InAlN2 [P3m1], -3% biaxial strain in the (0001) plane by PET-OMAD-S (machine-learned potential) => E(ε) − E(0) 22.99 meV/atom, mean in-plane normal stress in the tension-positive convention -9.963 GPa